Calculated properties

formula; symmetry; system; theory; remark; magnetic moment [μB/atom]
orthorhombic VMo₃O₈; Pmm2; -; hybrid DFT (HSE06); doubtful; 0.08
rhombohedral Fe₁₇Sc₂; R3̄m; using the Y₂Fe₁₇ cell parameters; DFT (r2SCAN); -; 2.19